DFT results

[PET-OMat-S (machine-learned potential)] TaRuCo2 in I4/mmm, #139: energy of formation = -0.2 eV per atom